Formula; Space group; Case; Theory; Strain-induced change in total energy [meV/atom]; Mean in-plane normal stress in the tension-positive convention [GPa]
Sn4PtIr; P4/mmm, no. 123; (001) biaxial strain, ε = -1.6%; DFT-PBEsol; 4.912; -2.665